Calculated properties

When PbK2Cl4 (space group #12) (-1.6% biaxial strain in the (001) plane) is calculated with DFT (PBEsol), the strain-induced change in total energy is 1.851 meV/atom and the average in-plane stress (tensile positive) is -0.453 GPa.
When Si-III (+3% uniaxial strain along [110], other dimensions held) is calculated with DFT-LDA, the strain-induced change in total energy is 8.693 meV/atom and the uniaxial stress (+ tensile, − compressive) is 5.086 GPa.